monoclinic Ba2PtSiO6 [C2/c, no. 15] was studied in r2SCAN, where its density equals 6.59 g/cm³, its energy above competing phases equals 35 meV/atom and its cohesive energy equals 5.60 eV/atom. cubic Ca3ScAlSb4 [P-43n, no. 218] was studied in r2SCAN, where its density equals 4.27 g/cm³, its energy above competing phases equals 65 meV/atom and its cohesive energy equals 3.65 eV/atom. Within r2SCAN+rVV10, trigonal Fe2NbIn [P3m1, no. 156] is found to have a density of 8.03 g/cm³, a cohesive energy of 4.64 eV/atom and a states at Fermi level of 0.472 per eV per atom. Within r2SCAN+rVV10, monoclinic Fe2CuAuP2 [Cm, no. 8] is found to have a density of 9.70 g/cm³, an energy above competing phases of 47 meV/atom, a cohesive energy of 4.44 eV/atom and a states at Fermi level of 0.18 per eV per atom. hexagonal SmCo4B [P6/mmm, no. 191] was studied in r2SCAN, where its density equals 8.78 g/cm³. Within r2SCAN+rVV10, monoclinic HgZn4Se5 [C2, no. 5] is found to have a density of 6.03 g/cm³, an energy above competing phases of 12 meV/atom and a cohesive energy of 2.80 eV/atom. YBiIrSe5 [P21/m] was studied in r2SCAN+rVV10, where its density equals 7.22 g/cm³, its energy above competing phases equals 54 meV/atom and its cohesive energy equals 4.42 eV/atom. orthorhombic TiGa2Sn2 [Cmmm, no. 65] (no spin) was studied in r2SCAN, where its density equals 6.59 g/cm³, its cohesive energy equals 3.53 eV/atom and its states at Fermi level equals 0.418 per eV per atom.